| crystal | system | functional | remark | thermodynamic threshold energy at 0 K [eV] |
|---|---|---|---|---|
| electron-attachment-induced dissociation of gaseous GaF3·THF into GaF2·THF and a free F⁻ ion | thf: tetrahydrofuran | ωB97M-V//ωB97X-D3(BJ) | not checked against measurements | 2.22 |
| gas-phase dissociative electron attachment e⁻ + AsCl2(SMe) → AsCl2 + SMe⁻ | - | CCSD(T)//ωB97X-D3(BJ) | not checked against measurements | 0.69 |
| electron-impact cracking of FeBr(CO)2 gas to Fe(CO)2⁺ + Br + 2e⁻ | - | r2SCAN-D4//ωB97X-D3(BJ) | not checked against measurements; a ground state's spin is unsure | 10.48 |
| gas-phase dissociative electron attachment e⁻ + AlMe(NEt2) → Al(NEt2) + CH3⁻ | - | B2GP-PLYP-D3(BJ)//ωB97X-D3(BJ) | not checked against measurements | 1.70 |
| the gas-phase dissociative ionization e⁻ + AlMe2(OPh) → AlMe2⁺ + OPh + 2 e⁻ | - | r2SCAN-D4//ωB97X-D3(BJ) | not checked against measurements | 10.38 |
| gas-phase electron-impact dissociative ionization InCl2 + e⁻ → Cl⁺ + InCl + 2e⁻ | - | CCSD(T)//ωB97X-D3(BJ) | not checked against measurements | 14.66 |
| the gas-phase dissociative electron attachment e⁻ + SiH2(NH2)2 → SiH(NH2)2⁻ + H | - | PBE0-D3(BJ)//ωB97X-D3(BJ) | not checked against measurements | 3.07 |
| gas-phase dissociative ionization e⁻ + AlMe(SiMe3) → AlMe + SiMe3⁺ + 2 e⁻ | - | CCSD(T)//ωB97X-D3(BJ) | not checked against measurements | 7.64 |
| gas-phase dissociative electron attachment e⁻ + Ti(OMe) → Ti + OCH3⁻ | - | PBE0-D3(BJ)//ωB97X-D3(BJ) | not checked against measurements; a ground state's spin is unsure | 2.75 |
| gas-phase electron-impact dissociative ionization HfClBr + e⁻ → Cl⁺ + HfBr + 2e⁻ | - | ωB97M-V//ωB97X-D3(BJ) | not checked against measurements; spin-contaminated | 18.29 |
| gas-phase dissociative electron attachment e⁻ + TaF4(NHtBu) → TaF3(NHtBu)⁻ + F | - | ωB97M-V//ωB97X-D3(BJ) | not checked against measurements | 4.74 |
| the gas-phase dissociative ionization e⁻ + Ir(NH3) → Ir + NH3⁺ + 2 e⁻ | - | PBE0-D3(BJ)//ωB97X-D3(BJ) | not checked against measurements | 10.96 |
| gas-phase ion-pair formation e⁻ + SiH3(CH2Ph) → SiH2(CH2Ph)⁺ (rearranged) + H⁻ + e⁻ | - | PBE0-D3(BJ)//ωB97X-D3(BJ) | not checked against measurements | 9.50 |
| electron-impact dissociative attachment of TiBr3 gas forming TiBr2 and Br⁻ | - | r2SCAN-D4//ωB97X-D3(BJ) | not checked against measurements | 0.68 |
| electron-impact dissociative attachment of RuOBr4 gas forming RuOBr3 and Br⁻ | - | CCSD(T)//ωB97X-D3(BJ) | not checked against measurements; some of this molecule's thresholds have a large triples correction | -2.04 |
| the gas-phase dissociative ionization e⁻ + SbH2(NEtMe) → SbH(NEtMe) + H⁺ + 2 e⁻ | - | CCSD(T)//ωB97X-D3(BJ) | not checked against measurements | 16.25 |
| gas-phase electron-impact dissociative ionization CF3OH + e⁻ → F⁺ + CF2OH + 2e⁻ | parent molecule: trifluoromethanol | B2GP-PLYP-D3(BJ)//ωB97X-D3(BJ) | this method's mean absolute error is over its lab check's limit | 22.71 |
| gas-phase electron-impact dissociative ionization GaH3(NH3) + e⁻ → H⁺ + GaH2(NH3) + 2e⁻ | - | r2SCAN-D4//ωB97X-D3(BJ) | not checked against measurements | 17.05 |
| H atom elimination from C2H5Cl upon gas-phase electron capture to leave the CH3CHCl⁻ anion | parent molecule: chloroethane | CCSD(T)//ωB97X-D3(BJ) | not checked against measurements | 3.60 |
| the gas-phase dissociative ionization e⁻ + Al(SiH3)3 → Al(SiH3)2⁺ + SiH3 + 2 e⁻ | - | ωB97M-V//ωB97X-D3(BJ) | not checked against measurements | 9.13 |
| the gas-phase dissociative electron attachment e⁻ + CH2FCl → CH2F + Cl⁻ | - | ωB97M-V//ωB97X-D3(BJ) | not checked against measurements | 0.04 |
| the gas-phase dissociative ionization e⁻ + SFBr → SF⁺ + Br + 2 e⁻ | - | ωB97M-V//ωB97X-D3(BJ) | not checked against measurements | 12.40 |
| gas-phase dissociative ionization e⁻ + ZrCpMe2 → ZrCpMe + CH3⁺ + 2 e⁻ | - | ωB97M-V//ωB97X-D3(BJ) | not checked against measurements | 12.79 |
| gas-phase dissociative ionization e⁻ + AlMeBr2 → AlMeBr⁺ + Br + 2 e⁻ | - | r2SCAN-D4//ωB97X-D3(BJ) | not checked against measurements | 11.28 |